Ca2Au2AsP (space group C2/m)
functional: DFT-HSE06
remark: doubtful: it includes the strain energy of another functional's geometry
enthalpy of mixing ΔH_mix from the P63mc end members CaAuAs and CaAuP: 0.772 meV/atom